Calculated properties

a free-standing rutile (P42/mnm) GeO2(110) slab with 6 cation layers (2×1 cell, bare, doped with 2 N for O and 1 O vacancy per 36 Å² cell, dopants in the second cation layer) was studied in one-shot HSE06 on r²SCAN+rVV10 orbitals and geometries (remark: the same calculation in r2SCAN+rVV10 missed its lab check), where its segregation energy from the film's middle (negative if favorable) equals -0.260 eV per N.